Calculated properties

Crystal	Symmetry	Method	Remark	Highest Γ-point phonon frequency [cm^-1]
tetragonal Hf2Zr2CN3	P4mm, no. 99	PET-OMat-S (machine-learned potential)	without LO-TO splitting	577